Relaxed structures from a DFT study of the ligand transfer F* + Hhfac → hfac* + HF, which hands hfac to the added Hf atom (originally bonded to 6 F) on HfF4(100) with one added HfF4 unit

They can include metastable forms and reference structures, such as a clean host or a free molecule. Learned potentials proposed many of the starting structures, and made any amorphous part.

A slab (C5F138H2Hf33O2), relaxed in r2SCAN+rVV10 with the first 54 atoms held:
180
Lattice="12.5099 0 0 -3.1301 12.1119 0 0 0 32.5" pbc="T T F"
F 6.862 3.337 6
F -0.847 4.198 6.009
F -0.958 9.393 6
F 3.844 10.254 6.009
F 12.185 1.041 6.611
F 3.534 3.062 6.595
F 4.365 7.097 6.611
F 8.224 9.118 6.595
F 9.27 5.714 6.898
F 1.45 11.769 6.898
F 7.005 0.626 7.086
F -0.815 6.682 7.086
F 9.272 3.13 7.294
F 1.452 9.186 7.294
Hf 7.364 2.529 7.61
Hf 10.753 4.718 7.566
Hf -0.456 8.585 7.61
Hf 2.933 10.774 7.566
F 1.586 2.205 8.095
F 6.276 8.261 8.095
F 4.196 5.037 8.199
F 8.885 11.093 8.199
F 5.468 2.561 8.308
F 10.158 8.617 8.308
F 11.482 2.902 8.389
F 3.661 8.958 8.389
Hf -0.117 1.059 8.47
Hf 3.429 3.119 8.461
Hf 4.573 7.115 8.47
Hf 8.118 9.175 8.461
F 7.421 4.031 8.985
F -0.319 5.206 9.028
F -0.399 10.087 8.985
F 4.371 11.262 9.028
F 1.973 4.347 9.243
F 6.662 10.404 9.243
F 10.512 0.708 9.254
F 3.602 1.217 9.28
F 8.157 1.512 9.276
F 6.129 6.044 9.302
F 2.691 6.764 9.254
F 8.292 7.274 9.28
F 0.337 7.568 9.277
F -1.691 12.1 9.302
F 9.638 5.04 9.384
F 1.818 11.096 9.384
F 0.243 1.979 10.409
F 4.248 3.604 10.396
Hf 7.881 5.522 10.368
Hf 1.084 5.927 10.354
F 4.932 8.034 10.41
F 8.938 9.661 10.396
Hf 0.06 11.578 10.368
Hf 5.774 11.983 10.354
F 7.159 0.311 11.399
F 6.291 4.594 11.419
F 2.778 5.394 11.414
F -0.664 6.401 11.406
F 0.859 9.923 11.398
F -1.527 10.658 11.429
F 7.444 11.438 11.431
F 4.647 0.39 11.519
F 2.284 0.933 11.501
F 9.463 1.514 11.505
F 8.683 3.918 11.459
F 0.608 4.208 11.466
F 9.357 6.438 11.507
F 6.974 6.975 11.515
F 5.282 10.254 11.452
F 1.613 7.548 11.56
F -0.027 0.388 12.306
Hf 0.914 2.263 12.332
Hf 4.383 4.424 12.309
F 4.696 6.437 12.337
Hf 5.601 8.33 12.33
Hf 9.071 10.48 12.314
F 2.787 3.08 12.378
F 7.472 9.129 12.354
F 5.182 2.576 12.723
F 11.43 2.582 12.737
F 9.861 8.628 12.746
F 3.61 8.599 12.762
F 7.566 2.055 13.046
F 2.589 10.8 12.964
Hf 5.972 0.713 13.108
Hf 9.429 2.864 13.115
F 10.326 4.76 13.133
Hf 10.658 6.774 13.125
Hf 1.611 8.96 13.119
F -0.268 8.16 13.184
F -0.135 5.762 13.817
F 0.299 10.419 13.786
F 5.667 4.764 13.935
F 8.667 6.578 13.943
F 5.586 9.685 13.935
F -2.179 10.839 13.942
F 9.726 0.954 14.01
F 1.59 1.143 13.973
F 0.93 3.561 13.975
F 8.036 4.169 13.977
F 3.146 4.921 13.987
F 6.297 7.293 14.022
F 7.848 10.911 13.991
F 4.456 11.854 13.989
F 4.131 0.557 14.061
F 1.922 7.131 14.107
F 6.187 1.526 15.038
F 10.083 3.162 15.05
Hf 1.399 5.276 15.058
Hf 7.165 5.685 15.05
F -1.786 7.332 15.069
F 2.338 9.465 15.08
Hf 6.119 11.318 15.086
Hf -0.648 11.714 15.076
F -0.897 9.683 15.773
F 2.794 1.335 16.131
F -0.231 4.386 16.098
F 8.862 5.169 16.149
F 5.414 6.118 16.096
F 0.418 6.768 16.127
F 6.875 9.688 16.149
F 8.396 0.757 16.249
F 2.224 3.752 16.219
F 6.688 3.937 16.217
F 4.473 10.497 16.154
F 0.988 11.256 16.287
F 2.728 6.172 16.395
F 7.593 7.229 16.408
F -2.224 11.809 16.42
F 7.609 12.039 16.358
Hf 6.915 2.014 16.961
Hf 10.437 4.095 16.971
F 11.296 2.194 17.067
F 4.899 2.313 17.128
Hf -0.9 8.037 17.067
Hf 2.602 10.189 17.054
F 3.637 8.355 17.154
F 9.595 8.45 17.226
F 1.123 8.81 17.225
F 6.163 0.077 17.292
F 8.723 2.958 17.332
F 10.78 6.094 17.292
F 4.142 4.518 17.726
Hf 4.201 6.496 17.735
Hf 12.052 0.458 17.881
Hf 2.973 2.677 17.853
Hf 7.627 8.704 17.865
F 1.021 1.855 17.953
F 8.569 10.521 18.139
F -1.009 9.928 18.19
F 5.926 7.425 18.262
F 3.167 0.689 18.459
F 6.179 9.907 18.689
H 4.975 10.061 18.718
F 3.917 10.225 18.745
F 10.62 4.006 18.836
F -0.463 7.573 18.846
F 6.867 2.048 18.864
F 1.969 3.925 18.892
F 1.488 10.623 18.858
F 10.839 0.739 19.285
F 6.001 4.699 19.44
F -2.207 11.919 19.408
F 3.462 6.656 19.453
F 8.218 7.971 19.492
O 4.141 2.715 19.695
Hf -0.334 11.127 19.651
C 4.992 2.829 20.588
C 5.805 4.15 20.66
O 3.709 0.236 21
F -0.777 9.916 21.019
F 6.997 3.981 21.218
F 5.11 5.031 21.388
C 5.262 1.908 21.624
C 4.644 0.689 21.739
H 6.042 2.15 22.328
F 2.313 10.664 22.261
C 1.948 11.82 22.833
F 6.101 0.161 23.559
F 0.922 11.573 23.654

A slab (C5F138H2Hf33O2), relaxed in r2SCAN+rVV10 with the first 54 atoms held:
180
Lattice="12.5099 0 0 -3.1301 12.1119 0 0 0 32.5" pbc="T T F"
F 6.862 3.337 6
F -0.847 4.198 6.009
F -0.958 9.393 6
F 3.844 10.254 6.009
F 12.185 1.041 6.611
F 3.534 3.062 6.595
F 4.365 7.097 6.611
F 8.224 9.118 6.595
F 9.27 5.714 6.898
F 1.45 11.769 6.898
F 7.005 0.626 7.086
F -0.815 6.682 7.086
F 9.272 3.13 7.294
F 1.452 9.186 7.294
Hf 7.364 2.529 7.61
Hf 10.753 4.718 7.566
Hf -0.456 8.585 7.61
Hf 2.933 10.774 7.566
F 1.586 2.205 8.095
F 6.276 8.261 8.095
F 4.196 5.037 8.199
F 8.885 11.093 8.199
F 5.468 2.561 8.308
F 10.158 8.617 8.308
F 11.482 2.902 8.389
F 3.661 8.958 8.389
Hf -0.117 1.059 8.47
Hf 3.429 3.119 8.461
Hf 4.573 7.115 8.47
Hf 8.118 9.175 8.461
F 7.421 4.031 8.985
F -0.319 5.206 9.028
F -0.399 10.087 8.985
F 4.371 11.262 9.028
F 1.973 4.347 9.243
F 6.662 10.404 9.243
F 10.512 0.708 9.254
F 3.602 1.217 9.28
F 8.157 1.512 9.276
F 6.129 6.044 9.302
F 2.691 6.764 9.254
F 8.292 7.274 9.28
F 0.337 7.568 9.277
F -1.691 12.1 9.302
F 9.638 5.04 9.384
F 1.818 11.096 9.384
F 0.243 1.979 10.409
F 4.248 3.604 10.396
Hf 7.881 5.522 10.368
Hf 1.084 5.927 10.354
F 4.932 8.034 10.41
F 8.938 9.661 10.396
Hf 0.06 11.578 10.368
Hf 5.774 11.983 10.354
F 7.165 0.32 11.413
F 6.285 4.598 11.417
F 2.775 5.396 11.423
F -0.662 6.386 11.419
F 0.854 9.928 11.404
F 5.283 10.256 11.448
F -1.523 10.649 11.415
F 7.448 11.444 11.422
F 4.662 0.387 11.503
F 2.288 0.929 11.515
F 9.451 1.518 11.514
F 8.667 3.917 11.467
F 0.607 4.207 11.468
F 9.357 6.443 11.516
F 6.977 6.975 11.514
F 1.615 7.556 11.534
F -0.018 0.39 12.293
Hf 0.912 2.272 12.331
Hf 4.386 4.424 12.318
F 4.695 6.438 12.345
Hf 5.606 8.328 12.331
F 7.473 9.132 12.345
Hf 9.073 10.482 12.305
F 2.789 3.08 12.381
F 5.19 2.574 12.725
F 11.434 2.579 12.745
F 3.606 8.599 12.737
F 9.857 8.626 12.759
F 2.572 10.798 12.979
Hf 5.971 0.706 13.113
F 7.56 2.054 13.105
Hf 9.426 2.864 13.13
F 10.33 4.755 13.106
Hf 10.654 6.767 13.13
Hf 1.608 8.942 13.094
F -0.274 8.146 13.156
F 5.674 4.763 13.94
F -0.17 5.759 13.885
F 5.588 9.677 13.924
F 0.316 10.366 13.851
F -2.147 10.852 13.904
F 4.07 0.567 13.985
F 9.728 0.957 14.013
F 1.557 1.179 13.995
F 0.944 3.583 13.984
F 8.052 4.185 13.998
F 3.159 4.914 14.006
F 8.704 6.578 13.996
F 6.315 7.281 14.019
F 7.865 10.933 13.967
F 4.455 11.834 13.998
F 1.898 7.104 14.078
F 10.113 3.179 15.05
F 2.401 9.388 15.039
F 6.125 1.445 15.071
Hf 1.418 5.269 15.094
Hf 7.152 5.689 15.091
F -1.75 7.406 15.089
Hf 6.145 11.304 15.096
Hf -0.661 11.752 15.056
F -0.96 9.744 15.823
F -0.207 4.374 16.138
F 5.381 6.113 16.116
F 6.966 9.68 16.065
F 8.39 0.744 16.221
F 2.825 1.332 16.161
F 6.684 3.908 16.212
F 8.864 5.171 16.187
F 0.423 6.742 16.159
F 4.503 10.438 16.167
F 1.047 11.294 16.185
F 2.272 3.797 16.296
F 2.781 6.273 16.377
F 7.55 7.22 16.435
F -2.251 11.857 16.352
F 7.599 12.064 16.363
Hf 2.584 10.187 16.939
Hf 6.93 1.991 16.97
Hf 10.447 4.09 16.988
Hf -0.941 8.056 17.002
F 11.316 2.212 17.113
F 1.054 8.829 17.085
F 4.916 2.276 17.185
F 9.603 8.437 17.245
F 8.743 2.933 17.302
F 10.804 6.115 17.311
F 6.269 0.01 17.363
F 3.603 8.492 17.532
F 4.172 4.513 17.828
Hf 4.181 6.494 17.814
Hf 12.071 0.435 17.901
Hf 2.997 2.626 17.937
Hf 7.538 8.725 17.908
F 1.06 1.844 17.957
F 8.538 10.522 18.118
F -0.976 9.8 18.29
F 5.938 7.259 18.364
F 3.196 0.561 18.505
F 6.078 9.792 18.538
F 1.723 10.535 18.728
F -0.302 7.468 18.847
F 6.909 2.076 18.862
F 10.572 4.047 18.859
F 1.992 3.878 18.963
F -2.147 11.837 19.239
F 10.895 0.765 19.325
F 3.247 6.594 19.436
F 8.249 8.026 19.511
H 0.075 8.285 19.687
O 4.134 2.566 19.766
F 5.838 4.804 19.779
Hf -0.25 11.041 19.75
F 0.334 9.083 20.348
C 4.971 2.759 20.676
O 1.16 12.034 20.835
C 5.391 4.226 20.92
F 4.329 4.912 21.337
F 3.511 10.697 21.391
F -1.177 10.952 21.383
C 5.237 0.455 21.475
C 5.547 1.8 21.516
F 6.359 4.347 21.825
H 6.334 2.116 22.18
C 2.961 11.559 22.258
F 7.068 0.03 22.951
F 2.192 10.867 23.103

A slab (C5F137HHf33O2), relaxed in r2SCAN+rVV10 with the first 54 atoms held:
178
Lattice="12.5099 0 0 -3.1301 12.1119 0 0 0 32.5" pbc="T T F"
F 6.862 3.337 6
F -0.847 4.198 6.009
F -0.958 9.393 6
F 3.844 10.254 6.009
F 12.185 1.041 6.611
F 3.534 3.062 6.595
F 4.365 7.097 6.611
F 8.224 9.118 6.595
F 9.27 5.714 6.898
F 1.45 11.769 6.898
F 7.005 0.626 7.086
F -0.815 6.682 7.086
F 9.272 3.13 7.294
F 1.452 9.186 7.294
Hf 7.364 2.529 7.61
Hf 10.753 4.718 7.566
Hf -0.456 8.585 7.61
Hf 2.933 10.774 7.566
F 1.586 2.205 8.095
F 6.276 8.261 8.095
F 4.196 5.037 8.199
F 8.885 11.093 8.199
F 5.468 2.561 8.308
F 10.158 8.617 8.308
F 11.482 2.902 8.389
F 3.661 8.958 8.389
Hf -0.117 1.059 8.47
Hf 3.429 3.119 8.461
Hf 4.573 7.115 8.47
Hf 8.118 9.175 8.461
F 7.421 4.031 8.985
F -0.319 5.206 9.028
F -0.399 10.087 8.985
F 4.371 11.262 9.028
F 1.973 4.347 9.243
F 6.662 10.404 9.243
F 10.512 0.708 9.254
F 3.602 1.217 9.28
F 8.157 1.512 9.276
F 6.129 6.044 9.302
F 2.691 6.764 9.254
F 8.292 7.274 9.28
F 0.337 7.568 9.277
F -1.691 12.1 9.302
F 9.638 5.04 9.384
F 1.818 11.096 9.384
F 0.243 1.979 10.409
F 4.248 3.604 10.396
Hf 7.881 5.522 10.368
Hf 1.084 5.927 10.354
F 4.932 8.034 10.41
F 8.938 9.661 10.396
Hf 0.06 11.578 10.368
Hf 5.774 11.983 10.354
F 7.167 0.321 11.415
F 6.29 4.595 11.42
F 2.773 5.391 11.423
F -0.661 6.394 11.406
F 0.855 9.918 11.385
F -1.521 10.652 11.421
F 7.445 11.44 11.423
F 4.657 0.385 11.512
F 2.288 0.934 11.509
F 9.453 1.514 11.52
F 8.675 3.916 11.469
F 0.606 4.205 11.465
F 9.357 6.436 11.51
F 6.978 6.977 11.513
F 1.621 7.553 11.539
F 5.282 10.255 11.451
F -0.02 0.389 12.286
Hf 0.913 2.271 12.333
Hf 4.387 4.422 12.318
F 4.699 6.434 12.332
Hf 5.606 8.327 12.332
Hf 9.072 10.483 12.305
F 2.795 3.078 12.391
F 7.472 9.134 12.353
F 5.197 2.571 12.731
F 3.611 8.593 12.75
F 9.854 8.627 12.75
F 11.432 2.575 12.754
F 2.589 10.793 12.948
Hf 5.976 0.701 13.118
F 7.565 2.041 13.111
Hf 9.426 2.862 13.133
F 10.332 4.755 13.132
Hf 10.653 6.77 13.126
Hf 1.607 8.952 13.082
F -0.274 8.161 13.152
F -0.136 5.768 13.829
F 0.328 10.396 13.814
F 5.665 4.762 13.946
F 5.591 9.678 13.933
F -2.159 10.853 13.912
F 4.095 0.565 14.011
F 9.718 0.948 14.029
F 1.557 1.163 13.984
F 0.947 3.583 13.978
F 8.042 4.177 13.988
F 3.152 4.942 13.998
F 8.676 6.573 13.968
F 6.297 7.282 14.022
F 7.862 10.938 13.971
F 4.447 11.819 14.023
F 1.904 7.145 14.097
F 2.413 9.443 15.044
F 6.151 1.43 15.089
F 10.093 3.157 15.06
Hf 1.407 5.294 15.075
Hf 7.158 5.688 15.085
F -1.77 7.355 15.061
Hf 6.148 11.295 15.106
Hf -0.66 11.735 15.058
F -0.923 9.728 15.763
F 2.812 1.363 16.116
F -0.228 4.375 16.1
F 5.394 6.118 16.121
F 0.411 6.741 16.141
F 6.981 9.68 16.068
F 6.691 3.893 16.214
F 8.85 5.147 16.176
F 4.499 10.403 16.195
F 1.033 11.302 16.228
F 8.39 0.707 16.264
F 2.236 3.811 16.263
F 2.767 6.307 16.388
F 7.571 7.219 16.425
F -2.214 11.842 16.405
F 7.615 12.051 16.392
Hf 2.579 10.178 16.947
Hf 6.939 1.981 16.982
Hf 10.446 4.09 16.983
Hf -0.933 8.047 17.039
F 11.328 2.197 17.109
F 1.088 8.83 17.079
F 4.932 2.273 17.164
F 9.602 8.476 17.217
F 8.741 2.92 17.325
F 10.772 6.093 17.281
F 3.12 12.091 17.41
F 3.571 8.504 17.641
F 4.151 4.521 17.712
Hf 4.198 6.506 17.801
Hf 12.081 0.446 17.917
Hf 3.003 2.67 17.869
Hf 7.579 8.732 17.905
F 1.074 1.83 17.974
F -0.938 9.935 18.163
F 8.608 10.539 18.169
F 5.946 7.317 18.322
F 3.252 0.654 18.427
F 6.153 9.844 18.546
F -0.412 7.577 18.796
F 1.636 10.521 18.829
F 6.903 2.019 18.882
F 2.005 3.889 18.94
F 10.594 4.021 18.851
F 10.944 0.782 19.368
F 6.036 4.662 19.423
F -2.105 11.893 19.415
F 3.477 6.447 19.527
F 8.256 7.993 19.502
Hf -0.235 11.097 19.628
O 4.183 2.689 19.703
C 5.037 2.811 20.594
C 5.866 4.121 20.647
O 3.829 0.184 20.967
F -0.672 9.88 20.99
F 7.071 3.931 21.173
F 5.206 5.009 21.397
C 5.307 1.9 21.64
C 4.724 0.665 21.74
F 2.425 10.656 22.285
H 6.069 2.162 22.356
C 2.022 11.806 22.845
F 6.149 0.171 23.592
F 0.983 11.541 23.642
